Calculated properties

Calculations on a surface W atom (bonded to 10 W, and to I of the adsorbate; level with the adsorbate-free surface's top heavy atom; one of 4 alike) beside intact adsorbed HfI4 on pristine W(110) (coverage 0.88 per nm²) with r²SCAN+rVV10 (remark: partly dissociated, with a bond stretched by over 18%) yield a minimum W–W bond length of 2.69 Å, a longest W–W bond length of 3.21 Å and a length of the W-I bond to the adsorbed species of 2.89 Å.